Calculated properties

| formula | symmetry | case | functional | result |
|---|---|---|---|---|
| Cu₅Mg | C2/m | - | r2SCAN meta-GGA | density of electronic states g(E) within roughly 0.2 eV on either side of the Fermi level 0.304 states/eV per atom |
| PdMoP2 | P63/mmc | neutral Pd-on-Mo antisite, 32-atom cell | vdW-DF-cx | density of electronic states g(E) within roughly 0.4 eV on either side of the Fermi level 0.402 states/eV per atom |